We ran r2SCAN on Ag15InSn4 in No. 123 and found that its L* value is 87, its a* (CIELAB colour) is 10, its CIE 1976 b* coordinate is 7 and its colour coordinate C* (CIELAB) is 12.
When CrB-type strontium monosilicide in No. 63 is calculated with r2SCAN, the L* value is 69, the a* (CIELAB colour) is -6, the CIE 1976 b* coordinate is 2 and the colour coordinate C* (CIELAB) is 6.